formula; space group; system; theory; remark; result
α-quartz SiO2(0001) slab terminated with 9.7 fluorine atoms per nm²; -; "etch step (*O)SiF3 + H2O(g) → *OH + SiF3(OH)(g) (H2O breaking the last Si-O back bond; once the site has reacted with 1 HF), simulation cell of 1.44 nm²"; HSE06-D3(BJ)//r2SCAN+rVV10; not checked against measurements; "E_ads of the reactant (negative if bound) -0.28 eV; E_rxn (non-interacting products minus non-interacting reactants) 0.21 eV; final-state energy relative to the separated reactants (products still adsorbed) -0.30 eV; desorption energy of the gas-phase product 0.51 eV"
alpha-Al2O3; R-3c; Zn on Al's site next to a vacancy of O, charge +2, spin 1/2, about C1 symmetry, nucleus: O with 4 Al at 1.87 to 1.96 Å, 3.77 Å from the atom with the most spin; PBEsol on HSE06 geometries; -; "¹⁷O A_iso -2.88 MHz; axial component of the ¹⁷O hyperfine tensor, (A∥ − A_iso)/2 -4.72 MHz; ¹⁷O CQ 2.30 MHz; ∫(ρ↑ − ρ↓) dV over the atom's Voronoi cell 0.029 electrons"
cleavage of the ReF5–O bond in gas-phase ReOF5; -; -; CCSD(T)//ωB97X-D3(BJ); "not checked against measurements; some of this molecule's thresholds have a large triples correction"; energy required to break the bond at T = 0 K 5.07 eV
oxygen vacancy in amorphous In–Zn–O (In:Zn = 5:1); -; averaged over 3 sites whose O site has 1 In and 2 Zn neighbours, Fermi energy at the CBM, μ taken from ½O2; HSE06 hybrid DFT; "a learned potential made the glass; not checked against measurements"; formation energy in charge state +2 2.33 eV
polar Pca2₁ phase of ZrO2 with 3.12 cat.% Y and 3.12 cat.% V; -; σ = 0, Zr30YVO64 SQS (one configuration), homogeneous P reversal through Pbcm, O anions traversing the metal planes; HSE06 on r2SCAN+rVV10 geometries; -; theoretical band-gap energy (at the transition state) 3.22 eV
monoclinic zirconia; #14; As on the O site (As_O), on O bonded to 3 Zr at 2.09 Å on average, magnetization 0 μB per cell at charge +7 and 1 μB per cell at charge +6; HISS; "it has rearranged away from the named sites; one charge is never the lowest (negative U); an unsure charge correction; the carrier changes its orbital on the way; one vibration describes it poorly; from an extrapolated curve; such barriers missed their lab check, and real ones can be far lower"; classical electron trapping barrier from configuration-coordinate potential energy curves, defect charge +7 before capture 0.02 eV
amorphous In-Ga-Zn-O (In:Ga:Zn = 4:1:1); -; "O atom (bonded to 3 In; 2.54 Å from the defect) at an O vacancy with one H 2.5 Å away (charge -1; as H on metal; the missing O was bonded to 4 In; the metals nearest to the vacant site are In at 1.9 Å, In at 2.0 Å, In at 2.0 Å, In at 2.4 Å and In at 3.7 Å)"; r2SCAN meta-GGA; "such values missed their lab check; a learned potential made the glass; the structure isn't a minimum in HSE06; it may ionize in a larger cell; metals trap two of the electrons, and in HSE06 such forms are almost never as stable as charge +1; includes a lasting rearrangement of the glass"; "C_Q (e²qQ/h) of ¹⁷O 5.67 MHz; EFG asymmetry parameter η 0.40"
beta-silicon carbide; -; Co interstitial defect (Co_i), q = -1, n_def = 1 × 10²⁰ cm⁻³, no scattering by free carriers; PBEsol (partly with r2SCAN force constants) + T-matrix and Boltzmann transport; "the same calculation in r2SCAN missed its lab check on dopants that give free carriers; the defect's scattering is probably a little low"; "average rate of phonon scattering by defects at 2 THz 0.54 ns⁻¹; average rate of phonon scattering by defects at 3 THz 4.1 ns⁻¹; average rate of phonon scattering by defects at 4 THz 27 ns⁻¹; average rate of phonon scattering by defects at 6 THz 280 ns⁻¹; average rate of phonon scattering by defects at 8 THz 100 ns⁻¹; average rate of phonon scattering by defects at 12 THz 41 ns⁻¹"
bare, unpassivated (10-10) GaN; -; "C atom (in C6H16NSi; bonded to H, 2 C and N; one of 2 alike) of reacted SiH3(NiPr2) (split into C6H16NSi (on Ga and N) and H (on Ga)), surface coverage 1.01 nm⁻²"; PBEsol ΔSCF on r2SCAN+rVV10 geometries; "not checked against measurements; other products may be lower"; core-level C 1s binding-energy shift (relative to C bonded to H, N and 2 C in gaseous SiH3(NiPr2)) 0.03 eV
zinc-blende GaAs; F-43m; Mg on Ga's site next to a vacancy of As, charge +1, spin 1/2, about C3v symmetry, nucleus: Mg with 3 As at 2.55 to 2.56 Å, part of the defect, 4.09 Å from the atom with the most spin; PBEsol on HSE06 geometries; "this charge is never the stable one; not fully relaxed; the isotropic part lacks core polarization"; "²⁵Mg isotropic hyperfine coupling constant -5.09 MHz; ²⁵Mg axial hyperfine parameter b (A∥ = a + 2b) -1.14 MHz"
bixbyite indium oxide; -; H–N defect pair (H_i–N_O), μ_tot(q = +3) = 1 μB, μ_tot(q = +2) = 0 μB, q = +2 in a metastable atomic configuration; r2SCAN + one-dimensional multiphonon theory with HSE06 coupling; "it has rearranged away from the named sites; one charge is never the lowest (negative U); the pair isn't bound at some charges; other routes probably dominate; such values missed their lab check badly, and real capture can be far faster"; σn(T = 300 K) for direct multiphonon capture of an electron at a defect of charge +3 7.2e-15 cm²
diamond (carbon); -; substitutional Hf impurity (Hf_C), neutral charge state; PBEsol (partly with r2SCAN force constants) + T-matrix; "not checked against measurements; from a small supercell, whose images affect the defect strongly"; lowest resonant phonon-scattering frequency, sharp or broad, from the scattering phase shifts 3.8 THz